- the Σ21 (541)[-111] symmetric tilt grain boundary in fcc Rh: DFT (PBEsol) (remark: the same calculation in r2SCAN missed its lab check; a lower structure may exist) GB energy 1.685 J m⁻²
- Σ11 (441)/(-2-25)[1-10] asymmetric tilt grain boundary in CsCl-type RhAl: DFT (r2SCAN) (remark: not checked against measurements) GB energy 1.636 J m⁻², V_exc per unit area 0.55 Å
- Σ27 (115)[1-10] symmetric tilt grain boundary in diamond-cubic Ge: DFT (r2SCAN) (remark: not checked against measurements) GB energy 0.435 J m⁻², grain boundary expansion (excess volume per unit area) 0.56 Å
- the Σ5 (310)[001] symmetric tilt grain boundary in CsCl-type IrAl: DFT (r2SCAN) (remark: not checked against measurements) GB energy 1.368 J m⁻², grain boundary expansion (excess volume per unit area) 0.50 Å
- Σ13 (510)[001] symmetric tilt grain boundary in fluorite CoSi2: RPBE (remark: not checked against measurements; may include another fault beside the boundary; a lower structure may exist; may depend on the cell's size) GB energy 1.057 J m⁻²
- Σ3 (22-1)/(001)[1-10] asymmetric tilt grain boundary in L12 Al3Sc: RPBE (remark: not checked against measurements) GB energy 0.743 J m⁻²
- Σ3 [1-10] asymmetric tilt grain boundary with boundary planes (33-2) and (-1 -1 14) in bcc W: DFT (PBEsol) (remark: the same calculation in r2SCAN missed its lab check) GB energy 1.574 J m⁻²
- the (21-33) twin boundary in hcp Re: RPBE (remark: the same calculation in r2SCAN missed its lab check) GB energy 1.451 J m⁻²
- Σ15 (5-12)[11-2] symmetric tilt grain boundary in rock-salt MgO: hybrid DFT (HSE06) (remark: not checked against measurements) GB energy 2.219 J m⁻²
- the Σ13 (320)[001] symmetric tilt grain boundary in rock-salt TaC: DFT (PBEsol) (remark: not checked against measurements) GB energy 2.348 J m⁻²
- Σ61 (954)[-111] symmetric tilt grain boundary in fcc Ir: RPBE (remark: the same calculation in r2SCAN missed its lab check) GB energy 1.405 J m⁻²
- (22-45) TB in MoP (WC structure): DFT (r2SCAN) (remark: not checked against measurements) GB energy 1.899 J m⁻², V_exc per unit area 0.29 Å
- the Σ5 (001) twist grain boundary in fcc Al: DFT (PBEsol) (remark: the same calculation in r2SCAN missed its lab check) GB energy 0.409 J m⁻²
- symmetric Σ59 [1-10] (553) tilt grain boundary of fcc-Cu: RPBE (remark: the same calculation in r2SCAN missed its lab check) GB energy 0.710 J m⁻²
- asymmetric 48.9° grain boundary (1 -4 0)/(-10 -2 7) (Σ51) in fluorite AuAl2: DFT (r2SCAN) (remark: not checked against measurements) GB energy 1.1 J m⁻²
- the Σ59 (3 3 10)[1-10] symmetric tilt grain boundary in bcc Nb: DFT (PBEsol) (remark: the same calculation in r2SCAN missed its lab check; may depend on the cell's size) GB energy 1.344 J m⁻²
- (21-31) TB in AlB2-type TiB2: RPBE (remark: not checked against measurements) GB energy 2.726 J m⁻²
- the (21-33) twin boundary in hcp Zr: RPBE (remark: the same calculation in r2SCAN missed its lab check; may depend on the cell's size) GB energy 0.608 J m⁻²
- (211) twinning interface in monoclinic HfO2: hybrid DFT (HSE06) (remark: not checked against measurements; may depend on the cell's size) GB energy 1.634 J m⁻²
- (212) twin boundary in rutile SnO2: DFT (r2SCAN) (remark: not checked against measurements) GB energy 1.411 J m⁻², grain boundary expansion (excess volume per unit area) 0.02 Å
- the (21-32) twin boundary in hcp Ru: DFT (r2SCAN) (remark: this method missed its lab check) GB energy 2.05 J m⁻², V_exc per unit area 0.29 Å
- (114) symmetric tilt boundary with tilt axis [1-10] in C11b MoSi2: DFT (r2SCAN) (remark: not checked against measurements) GB energy 1.927 J m⁻², V_exc per unit area 0.18 Å
- the Σ33 (714)[11-2] symmetric tilt grain boundary in CsCl-type NiAl: DFT (r2SCAN) (remark: not checked against measurements) GB energy 1.335 J m⁻², V_exc per unit area 0.35 Å
- Σ9 (771)/(-5-57)[1-10] asymmetric tilt grain boundary in diamond-cubic C: hybrid DFT (HSE06) (remark: not checked against measurements; a lower structure may exist) GB energy 2.982 J m⁻²